moissanite-6H (SiC), P63mc starting geometry (form 1)
functional: GFN1-xTB (tight binding)
energy relative to the R3m phase: -4.70 meV/atom